Calculated properties

We ran rev-vdW-DF2 on substitutional Si at a top-layer Al site of the Al/Ni-terminated NiAl(110) surface (remark: this method missed its lab check on pure metals) and found that its reaction energy ΔE for host + Si(s) → Si-substituted host + Al(s) is 0.17 eV and its seg. energy (ref. like site at depth 4.2 Å, negative favors this site) is -0.23 eV. We ran r²SCAN+rVV10 on rescaled rev-vdW-DF2 geometries on one S dopant at a first-layer Pt lattice site of the Pt(111) slab (S moves off-site on relaxation) (remark: the same calculation in rev-vdW-DF2 missed its lab check on pure metals; metastable, as the impurity lies lower away from the site) and found that its substitution energy of S for Pt (S referenced to gas-phase H2S minus H2, Pt to solid Pt) is -0.52 eV and its seg. energy (ref. like site at depth 4.6 Å, negative favors this site) is -1.48 eV.